Computed values

According to ωB97X-D3(BJ), gaseous GeHFCl (name: chlorofluorogermyl radical) has a harm. freq. (mode 1/6, ascending) of 190 cm-1, a harm. freq. (mode 2/6, ascending) of 438 cm-1, a harm. freq. (mode 3/6, ascending) of 620 cm-1, a harm. freq. (mode 4/6, ascending) of 662 cm-1, a harm. freq. (mode 5/6, ascending) of 703 cm-1 and a harm. freq. (mode 6/6, ascending) of 2047 cm-1. According to r2SCAN+rVV10, CO adsorbed on a free monolayer of h-BN (coverage 0.74 per nm², intact) (remark: not checked against measurements) has an adsorption energy, defined as E(adsorbate/surface) − E(surface) − E(free adsorbate) of -0.12 eV. At the transition-state theory on RPBE with r2SCAN+rVV10's prefactor level, a single Ir adatom at a B step (with a triangular microfacet), with W in every second site of its edge, of Ir(111) (remark: the same calculation in r2SCAN+rVV10 missed its lab check on barriers; the added element's arrangement is assumed; the prefactor is assumed, and may be tenfold off) shows a frequency per pathway of exchange descent at the step edge at 25 °C of 0.0022 s⁻¹, a frequency per pathway of exchange descent at the step edge at 100 °C of 2.4 s⁻¹, a frequency per pathway of exchange descent at the step edge at 250 °C of 6900 s⁻¹ and a frequency per pathway of exchange descent at the step edge at 400 °C of 570000 s⁻¹. According to scalar-relativistic r2SCAN, an isolated pair of neutral Li and Ar atoms (lowest electronic state found, spin-unrestricted) has a N↑ − N↓ at 3.25 Å separation of 1. According to rev-vdW-DF2 with HSE06 band edges, the N<sub>i</sub> defect in hexagonal La<sub>2</sub>O<sub>3</sub> (atoms exchanged with reservoirs of the pure elements) (remark: a lower state may be missing; not checked against measurements) has an energy of defect formation with the Fermi level at the gap centre of 3.05 eV and a defect charge state q (E<sub>F</sub> at midgap) of -1 e. At the rev-vdW-DF2 level, the band of the bend of OH bonded to Si (mixed with the motion of the slab's own bonds; the higher in wavenumber of 2 such; one mode per cell) at the reacting site before the step O-H* + Si(nPr)Cl3 → O-Si(nPr)Cl2* + HCl on α-cristobalite SiO<sub>2</sub>(101) with a single-silanol density of 4.9 nm⁻² (simulation cell of 1.6 nm²) (remark: such values missed their lab check in r2SCAN+rVV10) shows a band position (harmonic approximation) of 975 cm-1. At the r2SCAN ΔSCF on r2SCAN+rVV10 geometries level, a C atom (in C5H7O2; bonded to O and 2 C; one of 2 alike) of reacted acetylacetone (enol) (split into C5H7O2 (on Zr) and H (on O)) on surface-hydroxylated m-ZrO<sub>2</sub>(-111) (4.5 OH_br/nm²) (surface coverage 0.75 nm⁻²) (remark: not checked against measurements; other products may be lower) shows an initial-state part of the C 1s shift (relative to C bonded to O and 2 C in gaseous Hacac, 1.25, 1.43 and 1.50 Å from its heavy neighbours) of 0.38 eV. According to HISS, oxygen vacancy near the a-Al<sub>2</sub>O<sub>3</sub>/a-SiO<sub>2</sub> interface (a-SiO<sub>2</sub> side, 1.4 Å from interface 2, local coordination 1 Al + 1 Si, Fermi level at the valence band maximum of a-Al<sub>2</sub>O<sub>3</sub>, O<sub>2</sub> molecule reference) (remark: one site in one model; not checked against measurements) has a formation energy for a defect charge of +2 of -1.65 eV. At the r2SCAN+rVV10 level, cation-codoped polar orthorhombic Hf<sub>0.5</sub>Zr<sub>0.5</sub>O<sub>2</sub> containing Gd (6.25% of cation sites) and Ta (6.25% of cation sites) (no applied stress, random alloy modelled by one Hf<sub>14</sub>Zr<sub>14</sub>Gd<sub>2</sub>Ta<sub>2</sub>O<sub>64</sub> SQS, single-domain, axis convention: 1 the longest axis, 3 parallel to P on the fluorite-referenced branch) (remark: not checked against measurements) shows an elastic stiffness C<sub>11</sub> of 376 GPa, an elastic stiffness C<sub>22</sub> of 394 GPa, an elastic stiffness C<sub>33</sub> of 377 GPa, an elastic stiffness C<sub>23</sub> of 129 GPa, an elastic stiffness C<sub>13</sub> of 113 GPa and an elastic stiffness C<sub>12</sub> of 148 GPa. At the RPBE + harmonic transition-state theory on rescaled r2SCAN geometries and vibrations level, O<sub>i</sub> migration in hexagonal Ti<sub>2</sub>AlC (titanium aluminum carbide) [P6<sub>3</sub>/mmc] (easiest diffusion direction, lying in (001)) (remark: not checked against measurements; one saddle of the network is mostly a move of host atoms, with an assumed prefactor; reaching this path from the most stable site may cost more) shows a log₁₀ D (D in m²/s) at 100 °C of -22.6, a log₁₀ D (D in m²/s) at 400 °C of -15.1, a log₁₀ D (D in m²/s) at 800 °C of -11.6, an Arrhenius activation energy E<sub>a</sub> of diffusion at 400 °C of 1.24 eV and a log10 of the diffusion pre-exponential factor D<sub>0</sub> (m²/s) at 400 °C of -5.8. According to transition-state theory on HSE06-D3(BJ)//r2SCAN+rVV10, the reaction GeCl2(g) + H* → GeHCl2* (insertion in a surface bond) at a surface Si atom on H-terminated Si(110) (surface supercell of 1.25 nm²) (remark: not checked against measurements) has a log10 of the rate constant in s⁻¹ from the adsorbed state at 800 °C of 6.5 and a log10 of the rate constant in s⁻¹ from the adsorbed state at 1000 °C of 7.4. According to RPBE on rescaled r2SCAN geometries, a free-standing 0.56 nm diameter [100] nanowire of MoSi2 [I4/mmm] (6 atoms per repeat, as Mo2Si4) (remark: not checked against measurements; partly reconstructed from the ideal cut) has an excess energy with respect to bulk at 0 K of 1.313 eV/atom and an effective surface energy γ<sub>eff</sub> at 0 K (excess energy per nominal area) of 2.18 J/m2. At the r2SCAN level, Cl bound to the Rh vacancy in cubic intermetallic RhAl [Pm-3m] (chlorine with 8 Al and 5 Rh in its coordination shell) (remark: rough, from a coarse k-mesh) shows a trace of the relaxation volume tensor of 8.2 Å3. According to BEEF-vdW on rescaled rev-vdW-DF2 geometries, the Si-terminated IrSi(011) surface with one Si atom at 4.5 Å depth replaced by Cl (lattice parameters b < a < c) (remark: the same calculation in rev-vdW-DF2 missed its lab check on pure metals; a whole plane shifted sideways, so it may depend on the slab's size) has a substitution energy ΔE<sub>sub</sub> (Cl source: HCl gas minus 0.5 H<sub>2</sub>, Si sink: solid Si) of 4.36 eV. At the r2SCAN+rVV10 level, a surface Ti atom (bonded to 3 O, and to O and C of the adsorbate; 0.7 Å above the adsorbate-free surface's top heavy atom) beside intact adsorbed hexafluoroacetylacetone (enol) on (111)-oriented TiN with O on every N site of the next growth layer and H attached to one of every three such O atoms (surface coverage 1.08 nm⁻²) (remark: an idealized termination; a bond of the surface opens) shows a smallest bonded Ti–O distance of 1.81 Å, a longest Ti–O bond length of 2.05 Å, a d(Ti–O_ads) of 1.90 Å and a d(Ti–C_ads) of 2.07 Å. At the transition-state theory on rev-vdW-DF2//r2SCAN+rVV10 level, the reaction [CH3O3S]* + Hf(NMe2)4 → NMe2* + [CH3O3S]Hf(NMe2)3* (Hf(NMe2)4 = tetrakis(dimethylamido)hafnium) at a full inhibitor layer of methanesulfonic acid (bound by MeSO3H → CH3SO3* + ½ H2; 5.7 per nm²) on bare ruthenium(0001) (1.57 nm² supercell, gas pressure 10 Pa) (remark: not checked against measurements; a surface atom is drawn up, over an unknown barrier; from a constrained structure, not a true saddle; includes a rearrangement of the surface; with estimated vibrations) shows a base-10 logarithm of the unimolecular rate constant from the adsorbed state in s⁻¹ at 250 °C of -40.6.